First-principles data

## Fe3O3(OH)2 in P21/m
r2SCAN+U results
remark: the magnetic order is undecided
largest site-resolved magnetic moment: 3.98 μB
magnetization: 0.12 T
E(lowest non-FM order) − E(FM): -43 meV per magnetic atom

## AlZn2SbN4 in No. 82
r2SCANh results
calculated minimum vertical gap between the valence and conduction bands: 2.29 eV
ρ: 5.76 g/cm^3
signed distance to the hull of all other phases (positive above): 30 meV per atom

## PtK2I5 in No. 83
r2SCAN+rVV10 results
calculated band-gap energy: 0.23 eV

## MoCr2N4 in No. 227
DFT-r2SCAN results
ΔHf: -0.63 eV/atom